First-principles data

Calculations on Re_Mn (12-fold site) in C6Mn23 [Fm-3m] (1 out of 23) with DFT (PBEsol) (remark: doubtful) yield a density of states within about 0.4 eV of the Fermi level of 1.114 states/eV per atom, a spin polarisation near the Fermi level of 6.25 %, a net spin moment of the cell of 11.21 μB and a largest spin moment on one atom of 1.807 μB.

Calculations on Al_Cu^× in Al3Cu2La [P6/mmm] (72-atom host supercell) with DFT (PBEsol) yield a density of states within about 0.4 eV of the Fermi level of 0.322 states/eV per atom.

Calculations on Pd_Si (next to 4 Hf and 4 Si) in HfSi2 (hafnium disilicide) [C2/c] (1 out of 20) with SG4 yield a density of states within about 0.4 eV of the Fermi level of 0.249 states/eV per atom.

With DFT-LDA, we obtain for C3N2Zr5 [R-3m] a density of states within about 0.4 eV of the Fermi level of 0.235 states/eV per atom.

With r2SCAN meta-GGA, we obtain for Zn_Al (next to 4 Al, 2 Nb and 6 Ti) in Al6NbTi5 [Immm] (1 out of 18) a density of states within about 0.4 eV of the Fermi level of 0.736 states/eV per atom.

Calculations on Sr substituting for Ca in CaCuIn2 [Cmcm] (1 in 8) with AM05 yield a density of states within about 0.4 eV of the Fermi level of 0.345 states/eV per atom.

With r2SCAN meta-GGA, we obtain for Co2Ga3 [P-3m1] a density of states within about 0.4 eV of the Fermi level of 0.754 states/eV per atom.

With r2SCAN meta-GGA, we obtain for Mn_Ir in IrNi2Zn4 [I4/mmm] (1 out of 4) a density of states within about 0.4 eV of the Fermi level of 0.387 states/eV per atom, a spin polarisation near the Fermi level of -12.13 %, a net spin moment of the cell of 3.584 μB and a largest spin moment on one atom of 3.474 μB.